Calculated properties

Formula & Case & Functional & Remark & ¹⁷O C_Q [MHz] \\
\hline
In-Ga-Zn oxide (amorphous, 10:1:1 metal atomic ratio) & O atom (bonded to 4 In; 3.29 Å from the defect) at an O vacancy holding one H (charge -1; as H on metal; the missing O was bonded to 3 In and 1 Zn; nearest metals In at 1.7 Å, In at 2.0 Å, In at 2.3 Å, In at 3.5 Å and In at 3.9 Å) & HSE06 on r2SCAN geometries & such values missed their lab check; a learned potential made the glass; it may ionize in a larger cell; metals trap two of the electrons, and in HSE06 such forms are almost never as stable as charge +1 & -2.57 \\